{"formula": "thermal ALD growth of Rh on the (111) facet of rhodium by successive exposures to (cycloocta-1,5-diene)(ethylcyclopentadienyl)rhodium, O2 and CH3OH", "case": "doses: 10 Pa for 2 s then 100 Pa for 10 s then 100 Pa for 10 s, with 5 s purges, cod: 1,5-cyclooctadiene", "xc": "a mean-field microkinetic model on optB88-vdW//rev-vdW-DF2 (worse than guessing on published processes)", "remark": "this model missed its lab check; the model has no sink for the precursor's carbon, so any that stays limits growth; no sign that the precursor is stable", "highest temperature of the ALD window (scanned from 50 to 400 °C) [°C]": 400}
{"formula": "Ru growth on Ru(0001) by thermal ALD, half-cycle A: Ru(tmm)(CO)3, half-cycle B: N2H4", "case": "doses: 10 Pa for 2 s then 100 Pa for 10 s, with 5 s purges, tmm: trimethylenemethane", "xc": "a mean-field microkinetic model on RPBE//rev-vdW-DF2 (worse than guessing on published processes)", "remark": "this model missed its lab check; the model has no sink for the precursor's carbon, so any that stays limits growth; no sign that the precursor is stable", "highest temperature of the ALD window (scanned from 50 to 400 °C) [°C]": 400}